When eta2-AlCu is calculated with DFT (r2SCAN), the density of states within about 0.2 eV of the Fermi energy is 0.193 states/eV per atom.

We ran DFT (PBEsol) on TaNbC2 (P3m1) (on the lattice of TaNbN2) and found that its density of states within about 0.2 eV of the Fermi energy is 0.672 states/eV per atom and its average Fermi velocity is 4.050 10⁵ m/s.